Computed values

With transition-state theory on optB88-vdW//r2SCAN+rVV10, we obtain for butanethiol adsorbed on hexagonal-phase La2O3(0001) hydroxylated to 10.0 OH groups/nm² (1.20 nm² supercell, gas pressure 10 Pa) (remark: not checked against measurements; includes a rearrangement of the surface; the slab has a lower form; the surface has many forms, and lower ones may exist) a log10 of the equilibrium fractional coverage by the intact molecule, ignoring reactions (250 °C) of -5.7.